Calculations on Cd5SeTe4 [I-4] (under +4.5% shear between [110] and [001]) with r2SCAN yield a me* of 0.09 m_0.
With PBEsol, we obtain for a nanosheet of Ge2Bi2Se5 (isotropic in-plane strain of +1%) a me* of 0.11 m_0.
Calculations on B-Ta2O5 (+2% (100) biaxial strain) with BEEF-vdW yield a me* of 1.35 m_0.
With r2SCAN, we obtain for NaInAsH [P63mc] a me* of 0.10 m_0.